Computed values

formula  space group  case  functional  result  experiment
Se8 Ta1 V1  P422  -  LDA  calculated VBM–CBM gap 0.00 eV  -
Mo2S3Se  -  P substituting for S (site 2 of 3) in a sheet, 8.33% P  HSE  calculated widest gap in the density of states around EF 1.258 eV; calculated electronic gap between occupied and empty levels 0.538 eV; total magnetization of the cell 1 μB; maximum local spin moment 0.190 μB  -
cristobalite-type boron phosphate  -  neutral phosphorus on the boron site (P_B), 30-atom host supercell  r²SCAN  mean outward relaxation of the nearest neighbours around the defect 0.125 Å; largest host-atom relaxation distance 0.676 Å  -
Al5 As8 In3  Amm2  -  PET-OMAD-S (machine-learned potential)  atomic volume 24.7 Å³ per atom  -
rutile chromium dioxide  P4₂/mnm  (100) slab, 6.6 Å thick  LDA  workfunction 6.27 eV  -
Ni1 Pt1 Si2  Pmc2₁  (010) slab, 5.7 Å thick  r²SCAN  surface energy γ 2.15 J/m²  -
In3P2As  Pmm2  Sn substituting for P (site 3 of 3), 1 in 8  r²SCAN  lattice constant a 4.242 Å; unit cell dimension b 12.87 Å; lattice parameter c 6.012 Å; average distance from the dopant site to its 4 nearest neighbors 2.761 Å; per-atom volume change ΔV/V0 2.798 %  -
zinc blende aluminum arsenide  F4̄3m  (110) slab, 10.1 Å thick  HSE  IP 5.81 eV  AlAs (F-43m): ionisation energy = 6 eV
nickel monoaluminide (NiAl)  Pmmn  (001) slab, 5.1 Å thick  PW91  density of states within about 0.2 eV of the Fermi energy 0.563 states/eV per atom  -
titanium diantimonide (TiSb₂)  I4/mcm  (101) slab, 4.3 Å thick  r²SCAN  density of states within about 0.2 eV of the Fermi energy 0.859 states/eV per atom  -
C1 N2 Nb3  Immm  (010) slab, 8.8 Å thick  GGA-PBE  surface energy γ 1.27 J/m²  -
silver(II) fluoride (AgF₂)  P2₁/c  2D slab, 2 layers thick  PBE+D3(BJ)  cleaving energy 0.57 J/m²  -